Crystal & Symmetry & Case & Theory & Remark & Most positive stable charge state [e] & Lowest stable defect charge state [e] \\
\hline
ZnInGaO4 (indium gallium zinc oxide) & R3m, rhombohedral & H dopant on an O site (HO), lattice site of multiplicity 3 and Wyckoff letter a, bonded to 1 Ga and 3 Zn, bond lengths averaging 1.98 Å & DD-RSH-CAM & a further charge may be stable; this method missed its lab check & 1 & 0.00 \\